First-principles data

revPBE0 gives Tl2Cr2PbO8 (R-3m) a computed widest gap near the Fermi level of 4.384 eV and a computed gap between filled and empty levels of 4.384 eV.

r2SCAN+SOC predicts that an Ag-on-Cu substitution (next to 8 Al, 1 Cu and 5 Ir) in Ir2Ni3Cu3Al8 (P4mm) (1 in 6) (remark: doubtful: it includes the strain energy of another functional's geometry) has a substitution energy of 0.85 eV.

LDA gives a neutral As monovacancy (site 6 of 6) in In6GaPAs6 (Imm2) (28-atom cell, from the pure elements) a defect formation energy of 2.12 eV.

PET-OMAD-S (machine-learned potential) predicts that Ag2B2SSe3 (P1) has an energy of formation of -0.13 eV/atom.

r2SCAN predicts that a Ga-on-Si substitution in orthorhombic bismuth metasilicate (Cmc2_1) (1 in 4) has a net spin moment of the cell of 1 μB and a largest spin moment on one atom of 0.185 μB.

PBEsol+D3 gives the Au4Ag3In2(100) surface (C2/m) (8.8 Å film) (remark: doubtful) a density of states within about 0.2 eV of the Fermi level of 0.313 states/eV per atom.

HSE06 gives a neutral As monovacancy (site 7 of 8) in InGa3Al4As8 (Pm) (64-atom cell, from the pure elements) (remark: doubtful: it includes the strain energy of another functional's geometry) a defect formation energy of 3.66 eV.

HSE12 gives the Zr3NbC2N2(11-20) surface (R-3m) (8.1 Å film) a computed band gap of 0.00 eV.

HSE06 predicts that Cd2Zn4S5Te (P3) has a lattice constant a of 6.979 Å, a lattice constant c of 6.558 Å, a density of 4.648 g/cm³, a mean distance to the nearest neighbour of 2.411 Å and a mean distance from Zn to its 4 nearest neighbours of 2.418 Å.

PBEsol+D3(BJ) gives the (100) surface of InSbSe3 (Pnma) (5.0 Å film) an ionization energy of 5.29 eV.

SCAN+rVV10 gives C substituting for N (site 1 of 3) in YScN2 (C2) (1 in 24) a computed widest gap near the Fermi level of 0.310 eV and a computed gap between filled and empty levels of 0.000 eV.

r2SCAN predicts that the NaBGeO4(100) surface (I-4) (7.2 Å film) has an electron affinity of 1.87 eV.

PBEsol+D3(BJ) predicts that In3AlN4 (Pc) has a computed widest gap near the Fermi level of 0.527 eV and a computed gap between filled and empty levels of 0.527 eV.

PBEsol predicts that Li3TeF (Pm-3m) has a volume of 14.5 Å³/atom.

SCAN+rVV10 predicts that neutral antisite Al on the Zr sublattice in Zr2Ti3Al (P-62c) (36-atom cell, from the pure elements) (remark: doubtful: it includes the strain energy of another functional's geometry) has a defect formation energy of -0.14 eV.

PBEsol predicts that a Pb-on-In substitution in Ti5In2N3 (R-3m) (1 in 8) has a density of states within about 0.4 eV of the Fermi level of 0.533 states/eV per atom.

PET-MAD-S 1.6 (machine-learned potential) predicts that a Ti-on-Ta substitution (6-fold site) in ZrTa2 (P6_3/mmc) (1 in 24) has a substitution energy of 0.13 eV.

HSE06 gives Zr2Nb2Fe4AsP3 (Pm) (remark: doubtful: it includes the strain energy of another functional's geometry) an energy of mixing from ZrNbFe2P2 and ZrNbFe2As2 in the Pmn21 structure of 7.574 meV/atom.

mBEEF predicts that the rubidium tetrabromoaurate(001) surface (P2_1/c) (8.7 Å film) has an ionization energy of 7.30 eV.

PBEsol gives Hf2Zr2N3 (R3m) (remark: doubtful: the average over energy may be far from the value at the Fermi level itself, and can even change the other way) a density of states within about 0.4 eV of the Fermi level of 0.437 states/eV per atom.

vdW-DF2 predicts that Na4Cd4P2BiSb (Pm) (remark: doubtful: it includes the strain energy of another functional's geometry) has an energy of formation of -0.30 eV/atom.

PBEsol predicts that a neutral Ir monovacancy (next to 8 Al, 5 Ir and 1 Pt) in Ir3PtAl4 (P4/mmm) (32-atom cell) has a density of states within about 0.4 eV of the Fermi level of 0.253 states/eV per atom.

MS-PBEl gives an In-on-Sn substitution in Mg4HfSnO8 (F-43m) (1 in 4) a net spin moment of the cell of 0.999 μB and a largest spin moment on one atom of 0.113 μB.

PBEsol predicts that HoH2O2Cl (P2_1/m) has an energy of formation of -2.11 eV/atom.

PBEsol predicts that the (001) surface of ScTiNi (Pnma) (14.7 Å film) has a surface energy of 1.94 J/m2.

PBEsol gives AgBC4P4 (P-43m) a computed band gap of 2.88 eV.

PBEsol predicts that the (0001) surface of Fe7Co2 (P-3m1) (21.8 Å film) has a net moment of 2.33 μB/atom.

PBEsol gives a Zr-on-Ta substitution (site 2 of 2) in SrTa4O11 (P6_322) (1 in 8) (remark: doubtful) a net spin moment of the cell of 0.244 μB and a largest spin moment on one atom of 0.034 μB.

LDA gives the Mg5Zn(11-20) surface (P-6m2) (6.3 Å film) (remark: doubtful: it includes the strain energy of another functional's geometry) a surface energy of 0.91 J/m2.

LDA gives the ScNi2Zn(110) surface (P4/mmm) (8.8 Å film) (remark: doubtful: it includes the strain energy of another functional's geometry) a surface energy of 1.53 J/m2.

HSE06 gives a Ga-on-Mg substitution (site 1 of 2) in Mg3Pb5S8 (Amm2) (1 in 6) a computed widest gap near the Fermi level of 0.849 eV and a computed gap between filled and empty levels of 0.000 eV.

optB88-vdW gives a N-on-S substitution (site 3 of 3) in Ta2WS5Se (Cm) (1 in 20) (remark: doubtful: it includes the strain energy of another functional's geometry) a substitution energy of 1.33 eV.